DFT results

## PbS(110) (Fm-3m) with a CoGe2(110) (Cmce) overlayer
r2SCAN+rVV10 with HSE06 band edges results
remark: this method failed a lab check: a barrier's change between two metals on one substrate
hole barrier: 0.41 eV

## 4H-SiC covered by a-AlDyO3
r2SCAN with hybrid band edges results
remark: a learned potential made the glass; 4f levels left out
hole barrier: 2.499 eV

## crystalline WAlN2 on amorphous HfO2 with 4.5 O/nm² between them
r2SCAN with HSE06 band edges results
remark: a learned potential made the glass; doubtful
hole barrier: 3.80 eV

## film of crystalline Zr3HfC4 on a-ZrO2, with 7 interfacial O atoms per nm²
r2SCAN with HSE06 band edges results
remark: a learned potential made the glass; doubtful
hole barrier: 4.245 eV

## GaN covered by a-Y0.9Be0.1O1.45
r2SCAN with hybrid band edges results
remark: a learned potential made the glass
hole barrier: 1.291 eV

## film of Ir3Zr on a-HfO2
r2SCAN with HSE06 band edges results
remark: a learned potential made the glass; doubtful
hole barrier: 3.492 eV

## film of Cr3Ta on a-HfO2
r2SCAN with HSE06 band edges results
remark: a learned potential made the glass; doubtful
hole barrier: 4.002 eV

## Bi12GeO20(100) (I23) with a RhSi(100) (P2_13) overlayer
r2SCAN+rVV10 with HSE06 band edges results
remark: this method failed a lab check: a barrier's change between two metals on one substrate
hole barrier: 2.25 eV